{"compound": "monoclinic ZrO2", "space_group": "P21/c", "system": "Ge on Zr's site next to interstitial O, charge -2, on the O site with 3 Zr at 2.05 to 2.16 Å, atom: Zr with 8 O at 2.06 to 2.48 Å, 1.9 Å from the defect", "method": "r2SCAN ΔSCF", "remark": "such values missed their lab check, which had only other elements", "ΔEB(Zr 3d) relative to the perfect crystal [eV]": -0.66, "initial-state component of the zirconium 3d XPS chemical shift, referenced to the defect-free host [eV]": -0.58, "core-hole screening component of the zirconium 3d XPS chemical shift vs. the defect-free crystal [eV]": -0.08}
{"compound": "ZrO2/SiO2 on Si(001)", "system": "Zr atom (bonded to 6 O at 1.95 to 2.49 Å; 0.8 Å into the amorphous SiO2 from the SiO2/ZrO2 interface nearest the channel's lower face) in a stack", "method": "PBEsol ΔSCF on HSE06 geometries", "remark": "atoms' shifts narrowly missed their lab check; one small model of the interface; a final state kept from drawing electrons into an empty level; includes this model's interface dipole", "Zr 3d core-level shift with respect to the mean binding energy in the a-ZrO₂ interior [eV]": 0.50, "initial-state Zr 3d core-level shift with respect to the average line position inside the a-ZrO₂ [eV]": 0.26, "final-state contribution to the Zr 3d core-level shift relative to the mean line inside the amorphous ZrO₂ [eV]": 0.24}